BaMg2 intermetallic (P6_3/mmc), geometry optimized at the r²SCAN level
functional: r2SCAN+SOC
average Fermi velocity: 4.14 ×10⁵ m/s

strontium aluminum silicide (SrAlSi) (P-6m2), geometry optimized at the r²SCAN level
functional: HSE06
average Fermi velocity: 7.06 ×10⁵ m/s

yttrium aluminum silicide (YAlSi) (Cmcm), geometry optimized at the r²SCAN level, axis convention a < c < b
functional: LAK
average Fermi velocity: 7.68 ×10⁵ m/s

CsCl-type RhZn, geometry optimized at the r²SCAN level
functional: LAK
average Fermi velocity: 8.08 ×10⁵ m/s

LaZn2 intermetallic (Imma), geometry optimized at the r²SCAN level, axis convention a < c < b
functional: PBEsol
average Fermi velocity: 3.79 ×10⁵ m/s

Ca5Pt2 intermetallic (C2/c), r2SCAN-optimized geometry with lattice parameters b < c < a
functional: r2SCAN
average Fermi velocity: 4.01 ×10⁵ m/s

Zr5Sn3B (P63/mcm), r2SCAN structure
functional: LAK
average Fermi velocity: 3.55 ×10⁵ m/s

Ca5Pt3 intermetallic (I4/mcm), geometry optimized at the r²SCAN level
functional: r2SCAN
average Fermi velocity: 4.94 ×10⁵ m/s

Lu3Ni8Al intermetallic (P6_3/mmc), geometry optimized at the r²SCAN level
functional: r2SCAN+SOC
average Fermi velocity: 2.09 ×10⁵ m/s

tetragonal PdBi2, geometry optimized at the r²SCAN level
functional: LAK
remark: without dispersion, so weakly bound layers or chains may lie too far apart; the lattice has imaginary phonons at 295 K in one or more functionals
average Fermi velocity: 10.1 ×10⁵ m/s

HfBe5 intermetallic (P6/mmm), geometry optimized at the r²SCAN level
functional: PBEsol
average Fermi velocity: 5.10 ×10⁵ m/s

zirconium aluminum carbide (Zr2Al4C5) (R-3m), geometry optimized at the r²SCAN level
functional: r2SCAN
average Fermi velocity: 4.41 ×10⁵ m/s